Calculated properties

a-InGaZnO4 at a low density of 5.53 g/cm³, O atom (bonded to 2 In and 2 Zn at 1.97 to 2.21 Å), quenched structure 3, no defects / LAK on r2SCAN geometries (remark: such values missed their lab check; a learned potential made the glass) / ¹⁷O NMR quadrupolar coupling parameter C_Q: -1.05 MHz